* WMo3N4 (space group P2/m): PBEsol D(E) averaged from about 0.2 eV below to about 0.2 eV above E<sub>F</sub> 0.441 states/eV per atom
* tetragonal GaSb (space group P4/mmm), at 3 GPa: PBE D(E) averaged from about 0.2 eV below to about 0.2 eV above E<sub>F</sub> 0.463 states/eV per atom
* cubic RuNi<sub>2</sub>Sn (space group Fm-3m): LAK D(E) averaged from about 0.2 eV below to about 0.2 eV above E<sub>F</sub> 1.021 states/eV per atom, ⟨v<sub>F</sub>⟩ 1.728 10⁵ m/s
* tetragonal Ba<sub>2</sub>BiTaO<sub>6</sub> (space group P4/mmm): revPBE D(E) averaged from about 0.2 eV below to about 0.2 eV above E<sub>F</sub> 0.095 states/eV per atom
* tetragonal CuO (space group P4<sub>2</sub>/mmc), -3% biaxial strain in the (001) plane: PBE D(E) averaged from about 0.2 eV below to about 0.2 eV above E<sub>F</sub> 0.590 states/eV per atom, ⟨v<sub>F</sub>⟩ 2.797 10⁵ m/s, strain energy per atom 14.98 meV/atom
* cubic MnFe<sub>3</sub> (space group Pm-3m): PBEsol (remark: doubtful) D(E) averaged from about 0.2 eV below to about 0.2 eV above E<sub>F</sub> 1.593 states/eV per atom, ⟨v<sub>F</sub>⟩ 2.835 10⁵ m/s, polycrystalline shear modulus in the Voigt-Reuss-Hill approximation 171.5 GPa, VRH-averaged elastic modulus E 436.1 GPa, second-order elastic constant C<sub>11</sub> 447.8 GPa, second-order elastic constant C<sub>12</sub> 253.5 GPa
* W2MoSi6 (space group C2/m): WC D(E) averaged from about 0.2 eV below to about 0.2 eV above E<sub>F</sub> 0.084 states/eV per atom
* trigonal Sn<sub>2</sub>Ge<sub>5</sub>C (space group P3m1): LDA D(E) averaged from about 0.2 eV below to about 0.2 eV above E<sub>F</sub> 0.107 states/eV per atom